formula  symmetry  theory  remark  result
ordered CdSe0.25S0.25Te0.5  Aem2, no. 39  WC  doubtful: it includes the strain energy of another functional's geometry  E_form -0.47 eV atom⁻¹
Ba4PbO5  I4  DFT (PBEsol)  doubtful  me* 0.68 m0